Mg4TiSnO8 (P-1), -1% biaxial strain in the (001) plane by r2SCAN -> electron band mass 1.21 m₀
SrSiNbVO₈ (P3, No. 143) by mBEEF -> atomic volume 14 Å3/atom